Calculated properties

| formula | system | functional | remark | result |
|---|---|---|---|---|
| gas-phase reaction Lu(OEt)3 → LuH(OEt)2 + MeCHO | - | transition-state theory on ωB97M-V//PBE0-D3(BJ) | not checked against measurements; the saddle lies below the separated products | log10 k∞ (s⁻¹) at 200 °C -6.4; log10 k∞ (s⁻¹) at 300 °C -2.0; log10 k∞ (s⁻¹) at 400 °C 1.1 |
| amorphous In-Ga-Zn oxide (In:Ga:Zn = 1:3:6) | In atom (neighbours O at 2.15, 2.18, 2.18, 2.18, 2.27 and 2.42 Å; nearest metal Zn at 3.14 Å; 2.69 Å from the defect) at interstitial H (charge +1; as a hydroxyl; nearest metals Zn at 2.5 Å, Zn at 2.7 Å, In at 2.7 Å, Zn at 2.7 Å and Ga at 2.8 Å) | r2SCAN ΔSCF | not checked against measurements; a learned potential made the glass; includes a lasting rearrangement of the glass; without the cell's charged background, about 0.2 eV higher per unit of positive charge | In 3d XPS binding energy shift vs. the mean over In atoms in the defect-free film 0.70 eV |
| gas-phase silyl group transfer between VOCl3 and SiH4 producing VO(SiH3)Cl2 and HCl | - | r2SCAN-D4//ωB97X-D3(BJ) | not checked against measurements; a species has a lower, rearranged form | enthalpy change of the reaction at 298 K 125.1 kJ mol⁻¹ |
| H abstraction from SiH4* forming SiH3* and H* on Rh(111) functionalized with 1.9 acac per nm² | 1.57 nm² cell, acac: acetylacetonate | harmonic transition-state theory on rev-vdW-DF2 | this method missed its lab check on clean surfaces' barriers; an adsorbed state may be short-lived; it may split as it lands; the saddle is mainly another motion than the bond's breaking | log10 of the rate constant of the forward reaction in s⁻¹ at 200 °C 11.8; log10 of the rate constant of the forward reaction in s⁻¹ at 300 °C 11.8; log10 of the rate constant of the forward reaction in s⁻¹ at 400 °C 11.9 |